Computed values

Q: What does LAK give for substitutional C on the N site (site 4 of 4) in α-Si3N4 (space group P31c) (1 in 16)?
A: The total spin moment per cell is 1 Bohr magnetons and the maximum atom-resolved spin moment is 0.392 Bohr magnetons.

Q: What does DFT (r2SCAN) give for As substituting for S in wurtzite MgS (space group P63mc) (4.17% As)?
A: The total spin moment per cell is 0.998 Bohr magnetons and the maximum atom-resolved spin moment is 0.329 Bohr magnetons.

Q: What does PBE+U give for Zn substituting for Ga (site 2 of 2) in ScInGa2O6 (space group R3) (12.5% Zn)?
A: The total spin moment per cell is 0.998 Bohr magnetons and the maximum atom-resolved spin moment is 0.103 Bohr magnetons.

Q: What does PBE+D3 give for substitutional N on the C site in zinc-blende GeC (space group F-43m) (1 in 16) (remark: doubtful)?
A: The total spin moment per cell is 0.342 Bohr magnetons and the maximum atom-resolved spin moment is 0.006 Bohr magnetons.

Task: estimate the DFT (r2SCAN) result for a neutral vacancy on the Si sublattice (site 1 of 4) in SnGeSi14 (space group P-4m2) (32-atom cell) (remark: doubtful: the moment doesn't fit the electron count, so bands are partly filled on this k-mesh).
Answer: total spin moment per cell 0.999 Bohr magnetons and maximum atom-resolved spin moment 0.198 Bohr magnetons

Q: What does DFT (PBE) give for substitutional As on the O site in Si2N2O (space group Cmc2_1) (1 in 6)?
A: The total spin moment per cell is 1 Bohr magnetons and the maximum atom-resolved spin moment is 0.372 Bohr magnetons.

Task: estimate the HSE06+D3(BJ) result for a neutral vacancy on the Mg sublattice in YbMg2Bi2 (space group P-3m1) (under -1.2% of biaxial strain in the (0001) plane, 30-atom cell) (remark: doubtful; 4f moments left out).
Answer: total spin moment per cell 0.497 Bohr magnetons and maximum atom-resolved spin moment 0.050 Bohr magnetons

Q: What does DFT (LDA) give for substitutional Ti on the Sc site in ScGe2SbTe5 (space group P3m1) (1 in 4)?
A: The total spin moment per cell is 0.997 Bohr magnetons and the maximum atom-resolved spin moment is 0.614 Bohr magnetons.

Q: What does DFT (r2SCAN) give for substitutional S on the Cl site in Pb2F2ClBr (space group P4mm) (1 in 4)?
A: The total spin moment per cell is 1 Bohr magnetons and the maximum atom-resolved spin moment is 0.732 Bohr magnetons.

Q: What does DFT (PBEsol) give for substitutional Si on the Al site (site 1 of 2) in InGaAlP3 (space group P3m1) (1 in 6) (remark: doubtful)?
A: The total spin moment per cell is 0.375 Bohr magnetons and the maximum atom-resolved spin moment is 0.048 Bohr magnetons.

Q: What does MS2 give for a neutral vacancy on the As sublattice (site 1 of 4) in Ga5PAs4 (space group Cm) (30-atom cell) (remark: doubtful)?
A: The total spin moment per cell is 0.332 Bohr magnetons and the maximum atom-resolved spin moment is 0.032 Bohr magnetons.

Task: estimate the PBE+D3(BJ) result for substitutional vanadium on the Zr site in Hf2ZrS3Se3 (space group P3m1) (1 in 4).
Answer: total spin moment per cell 1.078 Bohr magnetons and maximum atom-resolved spin moment 1.142 Bohr magnetons